Simulation summary

| Formula | Symmetry | Case | Method | Remark | Result | measured |
|---|---|---|---|---|---|---|
| tetragonal HgK$_2$GeSe$_4$(100) | I$\bar{4}$2m, no. 121 | 15.9 Å thick layer | DFT-HSE06 | - | calculated smallest direct gap 2.643 eV | - |
| monoclinic Nb$_2$YO$_6$(010) | C2/m, no. 12 | 3.8 Å thick layer | DFT-PBEsol | - | work function 3.8 eV | - |
| rhombohedral Sn$_4$Ni$_3$(10$\bar{1}$1) | R$\bar{3}$m, no. 166 | 10.5 Å thick layer | DFT-HSE06 | - | calculated band gap 0.0 eV | bulk Sn4Ni3 (C2/m): band gap = 0 eV (metallic, no gap) |
| tetragonal ordered Hf$_2$Sn$_{0.5}$Ge$_{0.5}$ | P4/mcc, no. 124 | substitutional aluminum on the germanium site (Al$_{Ge}$), Al doping level: 25% | MGGAC | - | density of states within about 0.4 eV of the Fermi level 0.436 states/eV per atom | - |
| trigonal Al$_2$NiTi | P3m1, no. 156 | neutral interstitial oxygen (O$_{i}$), 36-atom simulation cell | DFT-r2SCAN | - | largest shift of a host atom 0.299 Å | - |
| orthorhombic zinc germanium dinitride | - | substitutional gold on the zinc site (Au$_{Zn}$), 1-in-8 replacement | optB88-vdW | - | calculated widest gap near the Fermi level 0.941 eV; calculated gap between filled and empty levels 0.000 eV | undoped ZnGeN2 (Pna21): band gap = 3.2 eV |
| Tl2CdGeS4 | I-42m | (100) surface, 11.5 Å film | DFT-r2SCAN | - | ionization potential 6.2 eV | - |
| orthorhombic BeRbF$_3$ | P2$_1$2$_1$2$_1$, no. 19 | neutral interstitial hydrogen (H$_{i}$), 40-atom simulation cell | OFR2 | doubtful: differences from other cells or methods may come from unequal k-meshes, smearings or other settings | largest spin moment on one atom 0.376 μB | - |